DFT results

MACE-MPA-0 (machine-learned potential) gives TiMo3 (space group R-3m) an elastic stiffness c44 of 105.2 GPa, a ν_H of 0.346, an aggregate compressional wave velocity V_P of 6.421 km s⁻¹, an aggregate shear-wave velocity V_S of 3.112 km s⁻¹ and a Θ_D (elastic) of 414.3 K.
SevenNet-0 (machine-learned potential) gives Fe3GaO6 (space group R3) an elastic stiffness c44 of 62.69 GPa, a ν_H of 0.307, an aggregate compressional wave velocity V_P of 6.739 km s⁻¹, an aggregate shear-wave velocity V_S of 3.556 km s⁻¹ and a Θ_D (elastic) of 540.9 K.